When TiW (Imma) (on the lattice of TiV) is calculated with r2SCAN meta-GGA, the density of states within about 0.2 eV of the Fermi level is 1.048 states/eV per atom, the mean Fermi velocity is 3.880 10⁵ m/s, the Drude plasma energy (mean over directions) is 5.726 eV and the resistivity times mean free path, ρλ (mean over directions) is 7.042 10⁻¹⁶ Ω m².